Relaxed structures from a DFT study of interstitial Cu at the Al core of the 90° Shockley partial in AlAs (F-43m)

They can include metastable forms and reference structures, such as a clean host or a free molecule. Learned potentials proposed many of the starting structures, and made any amorphous part.

The defect in the dipole's cell (Al288As288Cu, charge +3), relaxed in r2SCAN:
577
Lattice="19.6482 -19.728 0.0167 22.0094 19.728 -0.0284 0 0 16.0645" pbc="T T T"
As 20.426 -16.855 0.016
Al 22.716 -16.017 0.027
As 15.682 -13.563 0.013
As 22.627 -13.558 0.015
Al 18.006 -12.738 0.012
Al 24.908 -12.69 0.014
As 10.991 -10.278 0.024
As 24.895 -10.245 0.004
As 27.229 -6.995 0
Al 8.599 -6.164 0.021
Al 29.539 -6.211 0.019
As 8.499 -3.702 0.027
As 29.606 -3.746 0.013
Al 3.804 -2.87 0.018
Al 1.09 0.418 0.024
As 35.477 2.829 0.01
As 7.625 2.897 -0.004
As 14.476 3.094 0.007
Al 37.801 3.704 -0.011
Al 16.76 3.817 0
As 30.653 6.111 0.038
As 16.782 6.242 0.003
As 23.641 6.173 -0.007
Al 12.162 7.012 -0.012
Al 19.082 7.031 -0.005
Al 25.971 6.985 0.002
Al 32.99 6.96 0.005
As 12.157 9.44 -0.008
As 26 9.448 -0.001
As 19.08 9.473 0.003
Al 14.463 10.232 0.028
Al 21.381 10.293 -0.006
Al 28.326 10.263 0.013
As 21.328 12.749 -0.009
As 28.291 12.73 -0.003
Al 16.725 13.489 -0.004
Al 23.633 13.567 -0.01
As 23.509 16.025 -0.021
Al 18.888 16.831 -0.022
As 3.43 -0.422 0.091
Al 7.822 0.434 0.065
Al 14.057 0.706 0.123
Al 30.638 3.63 0.096
As 14.433 12.673 0.073
Al 31.924 -3.018 0.228
As 32.479 -0.611 0.743
Al 11.503 0.603 1.504
As 34.78 -0.617 1.749
As 12.259 -3.608 1.873
As 28.847 -0.473 1.935
Al 24.387 0.43 1.919
As 16.979 -16.845 2.018
Al 19.288 -16.014 2.027
As 19.173 -13.557 2.02
As 26.062 -13.519 2.003
Al 14.479 -12.772 2.022
Al 21.48 -12.733 2.022
As 14.478 -10.288 2.016
As 21.451 -10.275 2.011
As 28.336 -10.263 2.001
Al 16.814 -9.461 2.012
Al 30.65 -9.508 2.011
Al 9.828 -9.422 2.036
Al 23.755 -9.443 2.014
As 30.644 -7.08 2.014
As 16.862 -6.988 2.005
As 23.788 -6.987 2.004
As 9.84 -6.925 2.024
Al 19.2 -6.171 2.002
Al 26.098 -6.181 2.004
Al 12.19 -6.104 1.959
As 5.026 -3.679 2.031
As 19.338 -3.705 1.995
As 26.196 -3.72 1.993
Al 35.152 -3.047 2.017
Al 21.681 -2.863 1.989
Al 28.503 -2.932 2.011
Al 14.687 -2.832 1.953
As 15.209 -0.403 1.971
As 22.037 -0.414 1.957
Al 17.523 0.432 1.971
Al 39.326 0.432 1.978
As 4.221 2.87 2.01
As 17.792 2.881 2
As 24.7 2.879 1.984
As 10.978 2.96 1.976
Al 34.2 3.58 2.021
Al 20.1 3.717 1.999
Al 27.068 3.681 1.997
Al 6.471 3.768 1.984
Al 13.254 3.834 1.977
As 27.144 6.149 2.006
As 34.15 6.077 2.004
As 20.191 6.172 2.003
As 13.302 6.255 2.009
Al 8.701 7.033 1.97
Al 15.618 7.011 2.01
Al 22.502 7.006 2.004
Al 29.49 6.954 2.05
As 15.618 9.446 2.031
As 29.515 9.44 2.022
As 22.528 9.465 2.004
Al 17.918 10.265 2.012
Al 24.845 10.288 2.007
As 17.872 12.714 2.014
As 24.811 12.752 2.001
Al 20.163 13.552 2.001
Al 27.129 13.582 2.007
As 20.041 16.009 1.989
Al 22.327 16.85 1.988
As 22.001 19.305 2.003
Al 32.936 -6.301 2.122
Al 7.343 -2.812 2.066
Al 4.619 0.426 2.078
As 7.004 -0.358 2.21
As 31.766 2.78 2.152
As 32.892 -3.868 2.265
Al 31.079 0.412 2.474
As 11.848 -0.424 3.725
Al 11.181 -2.813 3.932
As 38.118 -0.424 3.923
Al 27.703 0.416 3.893
Al 35.739 0.416 3.887
As 20.447 -16.852 4.033
Al 22.741 -16.019 4.039
As 15.679 -13.57 4.026
As 22.63 -13.566 4.03
Al 18.004 -12.743 4.026
Al 24.921 -12.733 4.025
As 10.993 -10.285 4.037
As 17.981 -10.279 4.019
As 24.884 -10.286 4.019
Al 20.302 -9.457 4.019
Al 27.184 -9.485 4.013
Al 13.318 -9.423 4.016
As 20.345 -6.995 4.01
As 27.185 -7.05 4.013
As 13.342 -6.927 3.996
Al 29.5 -6.335 4.022
Al 22.661 -6.163 4.01
Al 15.702 -6.146 4.003
Al 8.682 -6.035 4.034
As 29.491 -3.917 4.004
As 36.286 -3.77 4.048
As 15.81 -3.668 3.991
As 22.788 -3.703 4
As 8.712 -3.507 4.038
Al 3.795 -2.876 4.032
Al 18.201 -2.87 3.997
Al 25.108 -2.878 3.999
As 18.595 -0.424 3.991
As 25.398 -0.422 3.968
Al 1.135 0.425 4.019
Al 20.943 0.427 3.986
Al 14.119 0.451 3.957
As 28.215 2.838 4.028
As 14.348 2.897 3.961
As 21.219 2.878 4.004
As 35.454 2.857 4.01
As 7.564 3.013 4.011
Al 16.655 3.718 3.989
Al 23.553 3.715 3.997
Al 37.796 3.697 3.991
Al 9.836 3.84 3.979
As 16.734 6.165 4.013
As 23.655 6.177 4.007
As 9.855 6.266 3.974
Al 32.992 6.95 4.02
Al 12.154 7.046 4.005
Al 19.043 6.988 4.006
Al 25.986 7.001 4.011
As 19.061 9.439 4.014
As 12.152 9.472 4.018
As 26.026 9.473 4.011
Al 14.47 10.222 4.044
Al 21.365 10.275 4.012
Al 28.356 10.311 4.021
As 21.321 12.733 4.009
As 28.361 12.802 4.009
Al 16.726 13.504 4.031
Al 23.626 13.559 4.007
As 23.503 16.018 3.997
Al 18.883 16.852 3.987
As 3.47 -0.42 4.059
Al 30.625 3.624 4.149
As 30.649 6.106 4.082
As 14.451 12.652 4.089
Al 31.702 -3.043 4.267
Al 8.039 0.617 4.28
As 31.186 -0.625 4.8
Al 10.384 0.677 5.347
As 28.875 -0.62 5.774
As 34.807 -0.483 5.926
Al 39.301 0.421 5.941
Al 13.244 3.78 5.928
As 16.962 -16.854 6.029
Al 19.28 -16.024 6.037
As 19.167 -13.565 6.036
As 26.065 -13.516 6.048
Al 14.514 -12.732 6.034
Al 21.477 -12.743 6.037
As 14.494 -10.26 6.021
As 21.444 -10.284 6.029
As 28.339 -10.262 6.026
Al 23.749 -9.456 6.025
Al 30.648 -9.491 6.046
Al 9.83 -9.42 6.044
Al 16.826 -9.447 6.023
As 16.867 -6.978 6.008
As 23.775 -7.004 6.021
As 9.842 -6.92 6.039
Al 19.205 -6.168 6.015
Al 26.085 -6.215 6.025
Al 12.188 -6.095 6.022
As 26.158 -3.764 6.016
As 5.019 -3.7 6.029
As 19.34 -3.704 6.003
As 12.25 -3.59 6.025
Al 28.467 -3.04 6.002
Al 14.674 -2.886 6.03
Al 21.684 -2.865 6.009
Al 35.127 -2.945 6.036
Al 7.332 -2.831 6.034
As 15.121 -0.434 5.995
As 22.021 -0.415 6.008
Al 17.5 0.426 5.997
Al 24.351 0.441 5.994
As 4.225 2.877 6.039
As 17.749 2.874 6.007
As 24.682 2.887 6.013
As 10.973 2.981 5.95
Al 20.08 3.709 6.007
Al 27.038 3.704 6.014
Al 6.481 3.771 6.037
As 13.296 6.209 5.999
As 20.177 6.164 6.015
As 27.135 6.167 6.026
As 34.198 6.157 6.027
Al 8.706 7.032 5.995
Al 15.604 6.994 6.016
Al 22.496 6.996 6.013
As 15.614 9.431 6.049
As 22.523 9.455 6.018
As 29.512 9.46 6.036
Al 17.916 10.246 6.023
Al 24.842 10.278 6.018
As 17.881 12.692 6.026
As 24.807 12.741 6.013
Al 20.163 13.555 6.014
Al 27.126 13.567 6.012
As 20.042 16.016 5.998
Al 22.329 16.856 6.003
As 22.008 19.314 5.984
As 30.642 -7.059 6.052
Al 32.944 -6.294 6.109
Al 4.522 0.424 6.096
Al 34.277 3.692 6.052
Al 29.478 6.979 6.065
As 32.909 -3.857 6.195
As 6.829 -0.415 6.151
As 31.945 2.832 6.172
Al 32.594 0.454 6.487
As 10.491 -0.358 7.74
As 25.557 -0.419 7.941
Al 27.944 0.421 7.908
Al 35.962 0.396 7.886
Al 9.851 3.815 7.946
As 20.44 -16.853 8.048
As 15.682 -13.561 8.045
As 22.634 -13.559 8.047
Al 18.006 -12.736 8.044
Al 24.917 -12.692 8.041
As 17.978 -10.27 8.037
As 24.898 -10.248 8.036
Al 20.301 -9.453 8.036
Al 27.208 -9.454 8.037
Al 13.325 -9.447 8.033
As 13.366 -6.967 8.011
As 20.342 -6.989 8.028
As 27.231 -7.002 8.036
Al 15.718 -6.175 8.025
Al 22.662 -6.162 8.028
Al 8.623 -6.13 8.05
As 36.279 -3.797 8.023
As 15.854 -3.705 8.016
As 22.794 -3.697 8.02
As 29.605 -3.747 8.047
Al 3.817 -2.868 8.047
Al 18.222 -2.883 8.017
Al 25.119 -2.865 8.017
Al 10.878 -2.823 7.97
As 18.567 -0.431 8.012
As 38.265 -0.437 7.977
Al 1.104 0.42 8.049
Al 20.905 0.428 8.007
Al 14.466 0.661 8.004
As 35.476 2.829 8.042
As 7.63 2.891 8.028
As 21.197 2.877 8.017
As 28.246 2.859 8
As 14.326 3.034 8.003
Al 23.535 3.719 8.018
Al 37.801 3.705 8.02
Al 16.686 3.759 8.016
As 9.856 6.237 8.002
As 16.738 6.192 8.029
As 23.64 6.175 8.026
Al 12.161 7.003 8.01
Al 19.052 7 8.025
Al 25.973 6.991 8.034
Al 32.991 6.962 8.037
As 12.159 9.432 8.024
As 19.064 9.448 8.034
As 26.006 9.456 8.031
Al 21.369 10.281 8.026
Al 28.334 10.278 8.044
As 21.326 12.74 8.023
As 28.311 12.752 8.029
Al 16.724 13.485 8.027
Al 23.634 13.565 8.021
As 23.518 16.025 8.011
Al 18.885 16.828 8.01
Al 22.732 -16.016 8.055
As 10.99 -10.275 8.056
Al 29.538 -6.212 8.053
As 8.547 -3.655 8.052
As 3.453 -0.419 8.11
Al 8.029 0.444 8.086
Al 30.639 3.631 8.129
As 30.653 6.113 8.07
Al 14.462 10.227 8.058
As 14.432 12.668 8.105
Al 31.922 -3.019 8.261
As 32.478 -0.612 8.775
As 34.778 -0.618 9.782
Al 11.059 0.632 9.845
As 12.244 -3.622 9.921
As 16.98 -16.845 10.047
As 19.174 -13.557 10.05
As 26.066 -13.516 10.037
As 14.477 -10.287 10.047
As 21.451 -10.276 10.043
As 28.342 -10.281 10.043
Al 16.813 -9.46 10.047
Al 30.652 -9.515 10.043
Al 23.755 -9.445 10.045
As 30.644 -7.086 10.046
As 16.859 -6.985 10.045
As 23.789 -6.99 10.036
Al 19.199 -6.171 10.037
Al 26.098 -6.184 10.037
Al 12.185 -6.116 9.996
As 19.334 -3.704 10.035
As 26.197 -3.723 10.026
Al 35.151 -3.049 10.048
Al 14.665 -2.884 9.992
Al 21.679 -2.865 10.024
Al 28.504 -2.932 10.045
As 28.85 -0.475 9.968
As 15.1 -0.423 10.039
As 22.027 -0.415 10
Al 17.486 0.429 10.018
Al 24.382 0.43 9.955
Al 39.321 0.431 10.001
As 4.233 2.874 10.044
As 17.747 2.876 10.025
As 24.698 2.877 10.014
As 10.934 3.014 10.003
Al 20.075 3.712 10.024
Al 27.067 3.681 10.028
Al 6.48 3.775 10.013
As 27.143 6.149 10.037
As 34.151 6.077 10.036
As 13.288 6.219 10.034
As 20.176 6.165 10.033
Al 8.712 7.012 10.022
Al 15.606 6.991 10.046
Al 22.493 7.002 10.033
As 22.524 9.462 10.035
Al 17.911 10.254 10.044
Al 24.844 10.289 10.037
As 17.868 12.705 10.045
As 24.815 12.755 10.032
Al 20.159 13.546 10.032
Al 27.135 13.588 10.038
As 20.04 16.004 10.018
Al 22.325 16.847 10.016
As 21.993 19.302 10.016
Al 19.29 -16.013 10.053
Al 14.479 -12.771 10.054
Al 21.481 -12.733 10.05
Al 9.826 -9.422 10.068
As 9.834 -6.923 10.059
As 5.039 -3.67 10.063
Al 7.361 -2.81 10.091
Al 4.646 0.434 10.084
Al 34.2 3.581 10.053
Al 13.248 3.796 10.066
Al 29.489 6.954 10.081
As 15.61 9.429 10.061
As 29.513 9.441 10.053
Al 32.935 -6.304 10.153
As 7.062 -0.346 10.191
As 31.768 2.78 10.185
As 32.891 -3.871 10.297
Al 31.08 0.412 10.507
As 11.794 -0.464 11.87
Al 27.704 0.416 11.924
Al 35.739 0.415 11.918
Al 20.302 -9.459 12.05
Al 27.185 -9.49 12.048
As 27.186 -7.054 12.046
As 20.345 -6.996 12.042
As 13.341 -6.93 12.033
Al 22.661 -6.165 12.041
Al 15.697 -6.138 12.045
As 29.492 -3.919 12.036
As 15.795 -3.654 12.043
As 22.789 -3.705 12.032
Al 11.15 -2.87 11.991
Al 18.189 -2.867 12.034
Al 25.108 -2.879 12.03
As 3.451 -0.422 12.044
As 18.54 -0.415 12.045
As 25.4 -0.423 11.998
As 38.119 -0.425 11.952
Al 1.121 0.423 12.028
Al 20.908 0.428 12.017
As 14.342 2.898 12.037
As 21.206 2.876 12.025
As 35.455 2.856 12.041
Al 16.658 3.718 12.044
Al 23.544 3.712 12.022
Al 37.796 3.696 12.02
As 9.865 6.224 12.039
As 16.729 6.163 12.05
As 23.65 6.174 12.035
Al 12.16 7.029 12.047
Al 19.04 6.986 12.043
Al 25.982 6.997 12.041
As 19.059 9.436 12.046
As 12.151 9.456 12.047
As 26.022 9.469 12.042
Al 21.363 10.273 12.043
As 21.318 12.731 12.039
As 28.353 12.795 12.043
Al 23.624 13.556 12.037
As 23.5 16.015 12.026
Al 18.882 16.85 12.016
As 20.442 -16.852 12.059
Al 22.735 -16.017 12.069
As 15.679 -13.57 12.056
As 22.627 -13.565 12.059
Al 18.004 -12.743 12.056
Al 24.917 -12.732 12.058
As 10.992 -10.286 12.068
As 17.981 -10.28 12.051
As 24.884 -10.286 12.051
Al 13.318 -9.426 12.05
Al 29.501 -6.337 12.053
Al 8.673 -6.049 12.074
As 36.285 -3.773 12.078
As 8.688 -3.52 12.084
Al 3.79 -2.877 12.059
Al 14.075 0.465 12.081
As 28.215 2.838 12.059
As 7.543 3.029 12.066
Al 9.832 3.791 12.065
As 30.649 6.105 12.112
Al 32.992 6.949 12.051
Al 14.468 10.216 12.077
Al 28.352 10.305 12.054
As 14.449 12.646 12.119
Al 16.725 13.501 12.061
Al 30.626 3.623 12.18
Al 31.703 -3.044 12.299
Al 7.918 0.631 12.321
As 31.188 -0.625 12.833
Al 10.214 0.558 13.433
As 28.877 -0.62 13.805
As 16.868 -6.977 14.042
Al 19.205 -6.166 14.046
As 26.158 -3.762 14.047
As 19.338 -3.703 14.033
Al 28.468 -3.039 14.033
Al 21.68 -2.865 14.038
As 34.811 -0.483 13.959
As 22.015 -0.415 14.026
Al 24.346 0.441 14.018
Al 39.303 0.419 13.97
As 17.766 2.878 14.046
As 24.678 2.887 14.039
Al 20.087 3.708 14.036
Al 27.035 3.702 14.043
As 13.307 6.227 14.042
As 20.182 6.165 14.047
Al 8.703 7.024 14.043
Al 22.498 6.995 14.044
As 22.522 9.454 14.049
Al 24.84 10.273 14.05
As 24.798 12.735 14.044
Al 20.165 13.558 14.045
Al 27.114 13.556 14.046
As 20.041 16.019 14.028
Al 22.328 16.857 14.032
As 22.012 19.316 14.008
As 16.959 -16.855 14.059
Al 19.275 -16.026 14.067
As 19.165 -13.567 14.067
As 26.055 -13.51 14.084
Al 14.515 -12.734 14.066
Al 21.474 -12.743 14.069
As 14.495 -10.262 14.054
As 21.443 -10.285 14.06
As 28.339 -10.268 14.059
Al 23.747 -9.457 14.056
Al 30.648 -9.495 14.076
Al 9.829 -9.427 14.076
Al 16.826 -9.446 14.055
As 30.643 -7.061 14.082
As 23.775 -7.004 14.052
As 9.839 -6.929 14.076
Al 32.945 -6.295 14.14
Al 26.084 -6.213 14.054
Al 12.188 -6.102 14.062
As 4.995 -3.713 14.062
As 12.25 -3.601 14.072
Al 35.128 -2.946 14.068
Al 7.299 -2.839 14.079
Al 14.666 -2.819 14.079
As 15.044 -0.364 14.145
Al 4.432 0.418 14.106
Al 17.423 0.434 14.063
As 4.202 2.877 14.072
As 11.036 2.936 14.05
Al 34.278 3.691 14.084
Al 6.454 3.78 14.096
Al 13.316 3.799 14.057
As 27.133 6.164 14.056
As 34.199 6.156 14.058
Al 15.618 7.006 14.063
Al 29.476 6.975 14.096
As 15.618 9.441 14.082
As 29.509 9.454 14.068
Al 17.921 10.253 14.057
As 17.882 12.698 14.057
As 32.91 -3.858 14.226
As 6.703 -0.431 14.156
As 31.946 2.831 14.204
Al 32.597 0.453 14.519
Cu 11.873 0.949 15.239
As 10.078 -0.521 15.811
Al 27.943 0.421 15.937
Al 35.967 0.396 15.92
As 13.371 -6.97 16.045
As 15.853 -3.696 16.042
As 22.794 -3.696 16.048
Al 10.831 -2.886 15.998
Al 18.219 -2.875 16.046
Al 25.118 -2.863 16.047
As 18.583 -0.429 16.027
As 25.556 -0.417 15.967
As 38.274 -0.434 16.012
Al 20.909 0.429 16.028
As 21.207 2.878 16.048
As 28.244 2.859 16.03
Al 23.539 3.718 16.049
Al 9.872 3.793 16.046
As 9.859 6.224 16.037
As 17.979 -10.273 16.067
Al 20.301 -9.453 16.068
Al 13.326 -9.449 16.067
Al 27.203 -9.445 16.063
As 20.343 -6.989 16.058
Al 15.718 -6.163 16.054
Al 22.662 -6.161 16.059
As 36.281 -3.793 16.056
